Calculated properties

| formula | space group | theory | K0 [GPa] |
|---|---|---|---|
| SnMg2GeAs4 | I-4 | GGA-PBEsol | 54 |
| In4PAsSb2 | P3m1 | GGA-PBEsol | 49 |
| Ti3Zr3Ge2Si | P-62m | GGA-PBEsol | 142 |
| Ta2NbSi3C6 | P3m1 | GGA-PBEsol | 210 |
| InMgCsBr2Cl4 | C2 | PET-OMat-S (machine-learned potential) | 14 |
| YRu2Ga2C | P4/mmm | GGA-PBEsol | 178 |
| Cu3RhPt2 | P4/mmm | GGA-PBEsol | 222 |
| AgCuMo8 | P-1 | EAM (force field) | 191 |
| PdPtTi2Si2 | Pmn2_1 | MACE-MPA-0 (machine-learned potential) | 178 |
| Ga2CaS2Te2 | C2 | HISS | 33 |
| Zn2Pt2LaSr | P-3m1 | BEEF-vdW | 59 |
| Zn3CdS2Se2 | Amm2 | DFT-LDA | 73 |
| K2Rb2SeS | Pmn2_1 | MACE-MPA-0 (machine-learned potential) | 18 |
| AuSrSi | P6_3/mmc | HISS | 68 |
| Sc3La | Cmmm | GGA-PBEsol | 46 |
| Au2TeS3 | Cc | r2SCAN meta-GGA | 16 |